Simulation summary

short-circuited Ti(0001)/wurtzite Ga0.67Sc0.33N(0001)/Ti(0001) capacitor, 8 cation planes thick, ordered alloy with zigzag chains of the rarer cation, hcp Ti strained to fit the film, single domain, at the interface that the polarization points toward by r2SCAN+rVV10 (remark: not checked against measurements; an electrode reconstructed; an interface reacted; the film reconstructed here) -> number of contacts from film N to electrode Ti, normalized by interface area 35.2 per nm², minimum distance between N in the film and Ti in the electrode 1.97 Å, average length of interfacial contacts between N atoms of the film and Ti atoms of the electrode 2.03 Å, number of contacts from film Ga to electrode Ti, normalized by interface area 49.3 per nm², minimum distance between Ga in the film and Ti in the electrode 2.59 Å, average length of interfacial contacts between Ga atoms of the film and Ti atoms of the electrode 2.92 Å
zero-bias junction of w-Al0.67Sc0.33N(0001) with Ti-terminated TiN(111) on both sides, 6 cation planes thick, ordered alloy with zigzag chains of the rarer cation, rock-salt TiN strained to fit the film, abrupt single-domain model, at the interface that the polarization points away from by r2SCAN+rVV10 (remark: not checked against measurements; the electrode is strained by up to 5.6%) -> number of contacts from film N to electrode Ti, normalized by interface area 25.3 per nm², minimum distance between N in the film and Ti in the electrode 2.19 Å, average length of interfacial contacts between N atoms of the film and Ti atoms of the electrode 2.30 Å, number of contacts from film Al to electrode Ti, normalized by interface area 14.5 per nm², minimum distance between Al in the film and Ti in the electrode 2.64 Å, average length of interfacial contacts between Al atoms of the film and Ti atoms of the electrode 2.87 Å